HSE06 run on ordered Cd₀.₂₅Zn₀.₇₅Se₀.₇₅Te₀.₂₅ [Pmm2], -1.2% uniaxial strain along [010] finished: lattice constant a = 4.183 Å, lattice constant b = 4.134 Å, lattice constant c = 11.96 Å, density = 5.404 g/cm³, mean distance to the nearest neighbour = 2.526 Å, shortest distance from Cd to its first shell of neighbours = 2.643 Å
PBEsol run on BeNaAgSiSe₄ [I4̄], -0.8% uniaxial strain along [110] (remark: without LO-TO splitting) finished: highest zone-center phonon = 502 cm⁻¹
HSE06+BSE run on Na₂LaO₆I [R3̄], +2% biaxial strain in the (11-20) plane (remark: doubtful) finished: binding energy of the lowest direct exciton = 1.569 eV, refractive index at 589 nm with excitons = 1.914
r2SCAN run on SrInAlTe4 [P4/nbm] finished: electron effective mass = 0.24 electron masses